DFT results

1. bare rutile SnO2(110), ordered monolayer of the amine C8H19N (R-NH2 → RNH2*, R = octyl), 4.66 molecules per nm², 2 per cell: optB88-vdW on rev-vdW-DF2 geometries (remark: this kind of calculation missed its lab check; sensitive to the slab's thickness; such changes were mostly too negative; not every molecule is bonded to the surface) work function shift ΔΦ on coating (vacuum-level step, excluding band bending) -2.10 eV
2. clean Ag(111) single-crystal surface, ordered monolayer of the thiol C11H25NS (R-SH → RS* + ½ H2, R = 11-aminoundecyl), 5.56 molecules per nm², 2 per cell: r2SCAN+rVV10 on rev-vdW-DF2 geometries (remark: this kind of calculation missed its lab check; without the metal adatoms that real thiolates bind; such changes were mostly too negative) WF shift vs. uncoated substrate -1.20 eV
3. clean Al(111) single-crystal surface, ordered monolayer of the alcohol C10H5F17O (R-OH → RO* + ½ H2, R = 1H,1H,2H,2H-perfluorodecyl), 2.42 molecules per nm², 1 per cell: BEEF-vdW on rev-vdW-DF2 geometries (remark: this kind of calculation missed its lab check; such changes were mostly too negative; a thicker slab binds a little more weakly) WF shift vs. uncoated substrate -0.45 eV
4. clean Au(111) single-crystal surface, ordered monolayer of the carboxylic acid C12H24O2 (R-COOH → RCOO* + ½ H2, R = undecyl), 5.49 molecules per nm², 2 per cell: r2SCAN+rVV10 on rev-vdW-DF2 geometries (remark: this kind of calculation missed its lab check; such changes were mostly too negative; without the herringbone reconstruction) WF shift vs. uncoated substrate -0.79 eV
5. bare RuAl(110), ordered monolayer of the carboxylic acid C19H38O2 (R-COOH → RCOO* + ½ H2, R = octadecyl), 3.19 molecules per nm², 2 per cell: optB88-vdW on rev-vdW-DF2 geometries (remark: this kind of calculation missed its lab check; r2SCAN+rVV10's magnetism here may be an artefact; such changes were mostly too negative; noisy by about 0.05 eV) WF shift vs. uncoated substrate -1.03 eV
6. clean Rh(111) single-crystal surface, ordered monolayer of the thiol C11H24S (R-SH → RS* + ½ H2, R = undecyl), 4.6 molecules per nm², 2 per cell: optB88-vdW on rev-vdW-DF2 geometries (remark: this kind of calculation missed its lab check; such changes were mostly too negative; noisy by about 0.05 eV) WF shift vs. uncoated substrate -1.69 eV
7. bare AlN(10-10) surface, ordered monolayer of the thiol C4H10S (R-SH → RS* + H*, R = butyl, H* on a surface anion), 3.24 molecules per nm², 1 per cell: BEEF-vdW on rev-vdW-DF2 geometries (remark: this kind of calculation missed its lab check; such changes were mostly too negative) work function shift ΔΦ on coating (vacuum-level step, excluding band bending) -0.83 eV
8. bare rutile TiO2(110), ordered monolayer of the amine C12H27N (R-NH2 → RNH2*, R = dodecyl), 3.49 molecules per nm², 2 per cell: rev-vdW-DF2 (remark: this kind of calculation missed its lab check; sensitive to the slab's thickness; such changes were mostly too negative) work function shift ΔΦ on coating (vacuum-level step, excluding band bending) -2.14 eV
9. clean Ta(110) single-crystal surface, ordered monolayer of the phosphonic acid C12H24F3O3P (R-PO(OH)2 → RPO3H* + ½ H2, R = 12,12,12-trifluorododecyl), 4.35 molecules per nm², 1 per cell: r2SCAN+rVV10 on rev-vdW-DF2 geometries (remark: this kind of calculation missed its lab check; such changes were mostly too negative) WF shift vs. uncoated substrate -0.90 eV
10. pristine m-HfO2(001), ordered monolayer of the phosphonic acid C11H23O3P (R-PO(OH)2 → RPO3H* + H*, R = undec-10-enyl, H* on a surface anion), 3.79 molecules per nm², 1 per cell: r2SCAN+rVV10 on rev-vdW-DF2 geometries (remark: this kind of calculation missed its lab check; such changes were mostly too negative; the surface may rebuild to a lower form; includes a rearrangement of the surface) work function shift ΔΦ on coating (vacuum-level step, excluding band bending) -1.26 eV
11. clean Mo(110) single-crystal surface, ordered monolayer of the carboxylic acid C12H25NO2 (R-COOH → RCOO* + ½ H2, R = 11-aminoundecyl), 4.09 molecules per nm², 2 per cell: r2SCAN+rVV10 on rev-vdW-DF2 geometries (remark: this kind of calculation missed its lab check; such changes were mostly too negative; a carboxylate has bent over, and binds through its carbon too) WF shift vs. uncoated substrate -1.84 eV
12. Si(111), with one OH on each top Si atom, ordered monolayer of the aminosilane C22H49NSi (O-H* + R-SiMe2(NMe2) → O-SiMe2R* + HNMe2, R = octadecyl), 3.13 molecules per nm², 2 per cell: rev-vdW-DF2 (remark: this kind of calculation missed its lab check; such changes were mostly too negative) work function shift ΔΦ on coating (vacuum-level step, excluding band bending) -0.30 eV
13. clean Pt(111) single-crystal surface, ordered monolayer of the phosphonic acid C12H24F3O3P (R-PO(OH)2 → RPO3H* + ½ H2, R = 12,12,12-trifluorododecyl), 5 molecules per nm², 1 per cell: r2SCAN+rVV10 on rev-vdW-DF2 geometries (remark: this kind of calculation missed its lab check; such changes were mostly too negative; includes a rearrangement of the surface) WF shift vs. uncoated substrate -0.39 eV
14. clean Co(0001) single-crystal surface, ordered monolayer of the thiol C6H5F9S (R-SH → RS* + ½ H2, R = 1H,1H,2H,2H-perfluorohexyl), 3.17 molecules per nm², 1 per cell: rev-vdW-DF2 (remark: this kind of calculation missed its lab check; such changes were mostly too negative) WF shift vs. uncoated substrate -0.71 eV
15. clean Ru(0001) single-crystal surface, ordered monolayer of the phosphonic acid C10H6F17O3P (R-PO(OH)2 → RPO3H* + ½ H2, R = 1H,1H,2H,2H-perfluorodecyl), 2.27 molecules per nm², 1 per cell: r2SCAN+rVV10 on rev-vdW-DF2 geometries (remark: this kind of calculation missed its lab check; such changes were mostly too negative) WF shift vs. uncoated substrate -0.74 eV
16. diamond(111) fully terminated by H, one H per top-layer C atom, ordered monolayer of the alkyne C20H38 (C-H* + R-C≡CH → C-CH=CHR*, R = octadecyl), 5.21 molecules per nm², 2 per cell: r2SCAN+rVV10 on rev-vdW-DF2 geometries (remark: this kind of calculation missed its lab check; such changes were mostly too negative) work function shift ΔΦ on coating (vacuum-level step, excluding band bending) -0.36 eV
17. clean Ni(111) single-crystal surface, ordered monolayer of the thiol C11H24S (R-SH → RS* + ½ H2, R = undecyl), 4.81 molecules per nm², 1 per cell: rev-vdW-DF2 (remark: this kind of calculation missed its lab check; such changes were mostly too negative) WF shift vs. uncoated substrate -1.80 eV
18. pristine m-WO3(001), ordered monolayer of the thiol C11H25NS (R-SH → RS* + H*, R = 11-aminoundecyl, H* on a surface anion), 3.69 molecules per nm², 2 per cell: BEEF-vdW on rev-vdW-DF2 geometries (remark: this kind of calculation missed its lab check; such changes were mostly too negative; protons moved, so the layer isn't quite the equation's product) work function shift ΔΦ on coating (vacuum-level step, excluding band bending) -2.41 eV
19. bare Ir(111), ordered monolayer of the carboxylic acid C3H6O2 (R-COOH → RCOO* + ½ H2, R = ethyl), 3.93 molecules per nm², 1 per cell: BEEF-vdW on rev-vdW-DF2 geometries (remark: this kind of calculation missed its lab check; such changes were mostly too negative) WF shift vs. uncoated substrate -1.85 eV
20. bare GaN(10-10) surface, ordered monolayer of the thiol C4H10S (R-SH → RS* + H*, R = butyl, H* on a surface anion), 3.04 molecules per nm², 1 per cell: r2SCAN+rVV10 on rev-vdW-DF2 geometries (remark: this kind of calculation missed its lab check; such changes were mostly too negative) work function shift ΔΦ on coating (vacuum-level step, excluding band bending) -0.21 eV
21. bare hexagonal La2O3(0001), ordered monolayer of the sulfonic acid C18H38O3S (R-SO3H → RSO3* + H*, R = octadecyl, H* on a surface anion), 3.74 molecules per nm², 2 per cell: rev-vdW-DF2 (remark: this kind of calculation missed its lab check; such changes were mostly too negative; includes a rearrangement of the surface) work function shift ΔΦ on coating (vacuum-level step, excluding band bending) -0.26 eV
22. 4H-SiC(0001), with one OH on each top Si atom, ordered monolayer of the silanetriol C10H7F17O3Si (O-H* + R-Si(OH)3 → O-Si(OH)2R* + H2O, R = 1H,1H,2H,2H-perfluorodecyl), 3.05 molecules per nm², 1 per cell: BEEF-vdW on rev-vdW-DF2 geometries (remark: this kind of calculation missed its lab check; on the hexagonally stacked one of this polytype's two terraces; such changes were mostly too negative; the silanes aren't cross-linked; the uncoated slab has two close forms, which differ in work function; the reference surface relaxed to a lower form) work function shift ΔΦ on coating (vacuum-level step, excluding band bending) 1.11 eV
23. hydroxylated wurtzite ZnO(0001), with 5.6 bridging OH per nm², ordered monolayer of the aminosilane C8H21NSi (O-H* + R-SiMe2(NMe2) → O-SiMe2R* + HNMe2, R = butyl), 2.77 molecules per nm², 1 per cell: BEEF-vdW on rev-vdW-DF2 geometries (remark: this kind of calculation missed its lab check; the polar slab has an unscreened field; such changes were mostly too negative) work function shift ΔΦ on coating (vacuum-level step, excluding band bending) 0.81 eV
24. bare RuO2(110) surface, ordered monolayer of the thiol C6H6S (R-SH → RS* + H*, R = phenyl, H* on a surface anion), 3.4 molecules per nm², 2 per cell: BEEF-vdW on rev-vdW-DF2 geometries (remark: this kind of calculation missed its lab check; r2SCAN+rVV10's magnetism here may be an artefact; such changes were mostly too negative; without spin, though the layer may be magnetic) WF shift vs. uncoated substrate -1.18 eV